DFT results

Task: estimate the PBEsol at r2SCAN's lattice result for the (Ge_Si + Hᵢ) complex in β-trisilicon tetranitride (charge +1, C1 symmetry, local vibrational mode: the 3rd highest of 4, a bend or wag of H across its bond to N).
Answer: harmonic wavenumber 1327 cm-1